According to G0W0@r2SCAN, Rh<sub>2</sub>Sb (space group Pnma, orthorhombic) has a τ<sub>e</sub> at 2 eV (G₀W₀) of 6.4 fs, a single-shot GW inelastic MFP of excited electrons at 2 eV of 3.0 nm, a single-shot GW inelastic MFP of excited electrons at 5 eV of 1.5 nm, an inelastic lifetime τ of 2 eV holes in the G0W0 approximation of 3.1 fs and a G0W0 hole inelastic mean free path at 2 eV of 0.5 nm.